| Compound | Space group | System | Theory | Remark | Result |
|---|---|---|---|---|---|
| monoclinic Mg3Ga2P4 | #15 | 6 GPa | GLLB-SC | - | mh* (harmonic average over directions) 0.462 m_e |
| hexagonal CsAs4N3O6 | #191 | +3.6% [1-100]/[11-20] shear strain | WC | - | calculated lowest direct bandgap 2.961 eV |
| tetragonal W3MoCu2Al10 | #123 | - | PBEsol+DMFT | - | maximum dynamically screened moment of a d shell in the paramagnetic state 0.105 μ_B; maximum equal-time d-shell moment 1.682 μ_B; mass enhancement factor 1.026 |
| monoclinic Pd2SnS6 | #12 | with the lattice vectors of Pd2GeS6 | PBEsol | - | electron effective mass m* 0.62 m_e |
| trigonal Ta2WSi3C6 | #156 | - | r2SCAN | - | volume 12.0 Å³/atom |
| Ca2Si3O8 | C2/m | +1% biaxial strain in the (001) plane, other dimensions held | r2SCAN | - | strong-absorption edge at α = 10 × 10⁴ cm⁻¹ 6.691 eV; reflectivity at 589 nm 7.709 %; refractive index at 589 nm 1.769; extinction coefficient at 589 nm 0.000; refractive index at 193 nm 2.058; extinction coefficient at 193 nm 0.112 |
| hexagonal VPt3 | #194 | ferromagnetic (0001) planes stacked antiferromagnetically | PBEsol | - | calculated bandgap 0.00 eV |
| trigonal Y3As2Bi | #164 | ordered P-3m1 structure with 17% unlike-atom pairs | HSE06 | - | DOS near EF (about ±0.4 eV) 0.105 states/eV per atom |
| hexagonal LaTlSeTe | #187 | with the lattice vectors of YTlSeTe | HSE06 | - | calculated lowest direct bandgap 2.384 eV; G_Hill 21.59 GPa; modulus of elasticity (Hill average) 56.34 GPa; second-order elastic constant C11 70.16 GPa; second-order elastic constant C12 35.15 GPa; second-order elastic constant C13 36.21 GPa |
| Fe2Ni9Pb | P4/mmm | - | r2SCAN | - | heat of formation -0.01 eV per atom |
| rhombohedral In5Al3N4As4 | #160 | - | WC | doubtful: it includes the strain energy of another functional's geometry | heat of formation -0.17 eV per atom |
| tetragonal La4ZnCdAs8 | #121 | - | r2SCAN | - | DOS near EF (about ±0.4 eV) 0.225 states/eV per atom |
| triclinic C2H6N10O2 | #2 | (001)-plane biaxial strain: +2%, cell clamped out of plane | B1WC | - | calculated bandgap 4.67 eV |
| 2H-YCuO2 | #194 | - | RS-DDH | - | strong-absorption edge at α = 10 × 10⁴ cm⁻¹ 4.534 eV; reflectivity at 589 nm 11.87 %; refractive index at 589 nm 2.051; extinction coefficient at 589 nm 0.000; refractive index at 193 nm 1.897; extinction coefficient at 193 nm 0.617 |
| hexagonal Gd3Pt2AuIn3 | #189 | with the lattice vectors of La3Pt2AuIn3 | v2-sregTM | - | DOS near EF (about ±0.2 eV) 0.674 states/eV per atom; degree of spin polarisation around EF -9.21 %; maximum local spin moment 6.857 μ_B |
| InGaS2Se | Cmc21 | - | HSE06+D3(BJ) | - | calculated bandgap 2.40 eV |